First-principles data

Q: What does PET-OMat-S (machine-learned potential) give for orthorhombic ordered NiGe0.5Si0.5 (Pmn21, no. 31)?
A: The bulk elastic modulus is 148 GPa.

Q: What does HSE06 give for the (11-20) facet of rhombohedral ordered In0.6Ga0.4As0.6Sb0.4 (R3m, no. 160) (8.6 Å thick layer)?
A: The computed minimum direct band gap is 1.420 eV.